Q: What does SevenNet-0 (machine-learned potential) give for Ir5Ge2Si3 [P4/mmm, no. 123] (remark: without LO-TO splitting)?
A: The highest-frequency Γ mode without LO–TO splitting is 409 cm-1.

Q: What does r2SCAN+D3(BJ)-ATM give for SrCaTi2O6 (strontium calcium titanium oxide) [I-42m, no. 121] ((001) plane strained biaxially by -1.2%) (remark: without LO-TO splitting)?
A: The highest-frequency Γ mode without LO–TO splitting is 850 cm-1.

Q: What does revPBE give for Al2AsSb [P-4m2, no. 115] (remark: without LO-TO splitting)?
A: The highest-frequency Γ mode without LO–TO splitting is 344 cm-1.

Task: estimate the PBE result for ZnBa2TeO6 [Fm-3m, no. 225] (remark: without LO-TO splitting).
Answer: highest-frequency Γ mode without LO–TO splitting 650 cm-1

Task: estimate the rev-vdW-DF2 result for MoSeTe [P-6m2, no. 187] ((0001) plane strained biaxially by +1%) (remark: without LO-TO splitting).
Answer: highest-frequency Γ mode without LO–TO splitting 326 cm-1

Task: estimate the PET-OMat-S (machine-learned potential) result for LiH2OCl [Cmcm, no. 63] ((100) plane strained biaxially by +0.75%) (remark: without LO-TO splitting).
Answer: highest-frequency Γ mode without LO–TO splitting 3404 cm-1

Task: estimate the PET-OMat-S (machine-learned potential) result for D022 tantalum trialuminide (remark: without LO-TO splitting).
Answer: highest-frequency Γ mode without LO–TO splitting 349 cm-1

Task: estimate the r2SCAN result for TaSi (tantalum silicide) [P63/mmc, no. 194] (P = 4.5 GPa) (remark: without LO-TO splitting).
Answer: highest-frequency Γ mode without LO–TO splitting 482 cm-1